With DFT-HSE06, we obtain for the F_O–Sr_Zr pair in monoclinic ZrO2 (No. 14) (charge 0, spin 1/2, on the O site with 3 Zr at a mean 2.09 Å, about C1 symmetry, nucleus: Zr with 7 O at 2.04 to 2.31 Å, 3.94 Å from the atom with the most spin) (remark: this charge is never the stable one; the sign means little, as η is near 1) a quadrupole coupling eQVzz/h of ⁹¹Zr of -22.0 MHz and a field-gradient asymmetry η of 0.96.